monoclinic CsBeCl3 (110) (#12) (film 14.0 angstroms in thickness) was studied in HSE12, where its conduction band minimum below the vacuum level equals 0.80 eV.

Within r2SCAN, a Sr-on-Nb substitution (SrNb) in β-diniobium carbide (#162) (sublattice concentration 1/18) is found to have a cell parameter a of 5.487 Å, a lattice parameter c of 5.005 Å, a mean distance between the dopant and its 3 nearest neighbours of 2.469 Å and a volumetric strain based on volume per atom of 3.162 %.

Lu2Sc2HfN4 (Cm) was studied in r2SCAN, where its density equals 9.080 g/cm³, its mean nearest-neighbour (NN) spacing equals 2.206 Å, its cell parameter a equals 10.30 Å, its lattice parameter b equals 4.644 Å, its lattice parameter c equals 7.282 Å and its lattice parameter β (conventional cell) equals 134.9 °.

Within HSE12s, a neutral C vacancy (VC) (next to 3 Nb and 3 W) in hexagonal Nb2WAlC2 (#186) (48-atom simulation cell) is found to have a density of electronic states g(E) within roughly 0.4 eV on either side of the Fermi level of 0.303 states/eV per atom.